DFT results

| crystal | space group | case | theory | result |
|---|---|---|---|---|
| Cu4MnTe4 (copper manganese telluride) | I-42m, no. 121 | (001) surface, 17.7 Å thick layer | HSE06 hybrid DFT | net magnetic moment μ 0.40 μB/atom |
| Sb3TeSe | P2/m | - | SG4 | calculated band gap 0.00 eV |